Computed values

(110) face of silicon whose topmost atoms each carry a single hydrogen atom, surface Si atom (bonded to H and 2 Si, and to O of the adsorbate; 0.3 Å above the adsorbate-free surface's top heavy atom; one of 2 alike) beside reacted RuO4 (split into HO3Ru (with H from the slab, on Si) and O (on Si)), at a coverage of 0.80/nm² by HSE06 ΔSCF on r²SCAN+rVV10 geometries (remark: its lab check passed, but had no case like this; other products may be lower) => BE(Si 2p3/2) relative to E_vac of the surface prior to adsorption (single-line experimental calibration) 104.58 eV, silicon 2p3/2 core-electron binding energy shift (ΔCEBE) from the same level in the substrate 0.62 eV
amorphous Si3N4 surface bearing 4.3 F nm⁻² and 4.3 NH nm⁻², surface Si atom (bonded to 3 N, and to F of the adsorbate; 2.1 Å below the adsorbate-free surface's top heavy atom) beside reacted WF6 (split into F5W (on N) and F (on Si)), at a coverage of 0.86/nm² by r²SCAN ΔSCF on r²SCAN+rVV10 geometries (remark: its lab check passed, but had no case like this; one small patch, and a learned potential made the glass; the surface is metastable, as it has a lower form; other products may be lower) => BE(Si 2p3/2) relative to E_vac of the surface prior to adsorption (single-line experimental calibration) 107.23 eV, silicon 2p3/2 core-electron binding energy shift (ΔCEBE) from the same level in the substrate 0.22 eV, Si 2p3/2 initial-state shift vs. the substrate line -0.11 eV, final-state relaxation term in BE(Si 2p3/2) − BE(substrate Si 2p3/2) 0.33 eV